| Formula | System | Theory | Bader net atomic charge of the reacting Ti at the saddle point [e] | Bader net atomic charge of the reacting N at the saddle point [e] | Bader net atomic charge of the reacting C at the saddle point [e] | Bader net atomic charge of the reacting H at the saddle point [e] |
|---|---|---|---|---|---|---|
| bare TiN(100) | reaction Hf(MeCp)2Me(OMe) → C14H19HfO* + H* (by C-H scission, with the H going to the surface's N; Hf(MeCp)2Me(OMe) = methoxo(methyl)bis(methylcyclopentadienyl)hafnium), 1.16 nm² cell | r2SCAN+rVV10 | 1.86 | -1.74 | -0.85 | 0.34 |